With HSE06, of the electrons alone, at long wavelengths, we obtain for CaYAlGeO6 (space group Pc) a n_max − n_min of 0.015 and a refractive index n of 1.920.
With HSE06, of the electrons alone, at long wavelengths, we obtain for La2MgZrO6 (space group P21/c) a n_max − n_min of 0.043 and a refractive index n of 2.032.
With r2SCAN, of the electrons alone, at long wavelengths, we obtain for Sc2ZrO5 (space group C2/c) a n_max − n_min of 0.112 and a refractive index n of 2.087.
Calculations on wolframite-type indium tantalate with r2SCAN, of the electrons alone, at long wavelengths yield a n_max − n_min of 0.079 and a refractive index n of 2.120.
With r2SCAN, of the electrons alone, at long wavelengths, we obtain for Tl4WO5 (space group I4, no. 79) a n_max − n_min of 0.063 and a refractive index n of 2.642.